Simulation summary

(101)-oriented α-cristobalite SiO2 with surface concentrations of 2.4 × 10¹⁴ OSi(CH3)3/cm² and 2.4 × 10¹⁴ OH/cm², surface O atom (bonded to H and Si, and to Nb of the adsorbate; 3.3 Å below the adsorbate-free surface's top heavy atom) beside intact adsorbed NbCl5, adsorbate coverage of 0.61 per nm²; r2SCAN+rVV10 (remark: one of several forms of this termination); bond length O-H 0.97 Å; bond length O-Si 1.68 Å; bond length O-Nb (to the adsorbate) 2.33 Å